{"compound": "clean Si(001)-2×1 having a lone antimony atom in the subsurface position just under the site", "system": "reaction SiH4(g) → SiH3* + H* (dissociative adsorption) at the two atoms of one dimer (bare Si and bare Si), in-plane supercell area 2.36 nm²", "method": "rev-vdW-DF2//r2SCAN+rVV10", "remark": "not checked against measurements", "reactant adsorption energy (negative if bound) [eV]": -0.32, "product energy referenced to the separated reactants [eV]": -1.79}
{"compound": "H-passivated Si(001)-(2×1)", "system": "reaction SiH3(g) + H* → SiH4(g) (abstraction by a radical) at a surface Si atom, in-plane supercell area 2.36 nm²", "method": "RPBE//r2SCAN+rVV10", "remark": "not checked against measurements", "reactant adsorption energy (negative if bound) [eV]": 0.17, "reaction energy ΔE, separated reactants → separated products [eV]": -0.53, "reaction energy from separated reactants to adsorbed products, before desorption [eV]": -0.34, "E_des (product) [eV]": -0.18}
{"compound": "α-cristobalite SiO2(101) with 4.9 single silanols per nm²", "system": "reaction O-MoCl2(OH)2* + H2O → O-MoCl(OH)3* + HCl (co-reactant's ligand exchange; following O-H* + MoCl5 → O-MoCl4* + HCl and then O-MoCl4* + H2O → O-MoCl3(OH)* + HCl and then O-MoCl3(OH)* + H2O → O-MoCl2(OH)2* + HCl; the grafted Mo is bonded to one O of the surface), 1.63 nm² cell", "method": "HSE06-D3(BJ)//r2SCAN+rVV10", "remark": "not checked against measurements", "reactant adsorption energy (negative if bound) [eV]": -0.70, "E_rxn at the most stable site found (separated products vs. separated reactants) [eV]": 0.20}
{"compound": "clean GaN(11-20)", "system": "reaction H2O(g) → OH* + H* (dissociative adsorption; OH goes to the Ga atom and H to the N atom) at two bonded surface atoms (bare Ga and bare N), 1.14 nm² cell", "method": "RPBE//r2SCAN+rVV10", "remark": "not checked against measurements", "reactant adsorption energy (negative if bound) [eV]": -0.93, "product energy referenced to the separated reactants [eV]": -1.10}
{"compound": "bare germanium (001) wafer surface, 2×1 reconstructed", "system": "reaction GeH4(g) → GeH3* + H* (dissociative adsorption) at neighbouring atoms of two dimers in one row (bare Ge and bare Ge), in-plane supercell area 2.56 nm²", "method": "RPBE//r2SCAN+rVV10", "remark": "not checked against measurements", "reactant adsorption energy (negative if bound) [eV]": 0.18, "product energy referenced to the separated reactants [eV]": -0.77}
{"compound": "monoclinic HfO₂(001) with a bridging hydroxyl coverage of 7.6 OH/nm²", "system": "reaction O-H* + ZnEt2 → O-ZnEt* + C2H6 (first ligand exchange), in-plane supercell area 1.06 nm²", "method": "ωB97M-V//r2SCAN+rVV10", "remark": "not checked against measurements", "reactant adsorption energy (negative if bound) [eV]": -1.22, "reaction energy ΔE, separated reactants → separated products [eV]": -2.09, "reaction energy from separated reactants to adsorbed products, before desorption [eV]": -2.48, "E_des (product) [eV]": 0.39}
{"compound": "bare germanium (001) wafer surface, 2×1 reconstructed", "system": "reaction BH3(g) → BH2* + H* (dissociative adsorption; BH2 goes to the Ge atom and H to the Si atom) at the two atoms of one dimer (bare Ge and bare Si), in-plane supercell area 2.56 nm²", "method": "HSE06-D3(BJ)//r2SCAN+rVV10", "remark": "not checked against measurements", "reactant adsorption energy (negative if bound) [eV]": -1.76}
{"compound": "β-Si₃N₄(0001) terminated with 6.0 OH and 6.0 NH groups per nm²", "system": "reaction O-H* + HfCl4 → O-HfCl3* + HCl (first ligand exchange), in-plane supercell area 1.50 nm²", "method": "RPBE//r2SCAN+rVV10", "remark": "not checked against measurements", "reactant adsorption energy (negative if bound) [eV]": 0.29, "reaction energy ΔE, separated reactants → separated products [eV]": 1.18, "E_rxn at the most stable site found (separated products vs. separated reactants) [eV]": 0.43, "reaction energy from separated reactants to adsorbed products, before desorption [eV]": 1.19, "E_des (product) [eV]": -0.01}